DFT results

Compound	Case	Theory	Remark	Nuclear quadrupole coupling constant C_Q of ¹⁷O [MHz]
amorphous InGaZnO4 of low density (5.24 g/cm³)	O atom (bonded to 3 In and 1 Zn; 3.31 Å from the defect) at an O vacancy holding two H (charge +2; as one H on metal and a hydroxyl; the missing O was bonded to 1 In, 1 Ga and 1 Zn; nearest metals Ga at 1.6 Å, Zn at 2.0 Å, Zn at 3.0 Å, In at 3.0 Å and In at 3.6 Å)	HSE06 on r2SCAN geometries	such values missed their lab check; a learned potential made the glass	2.60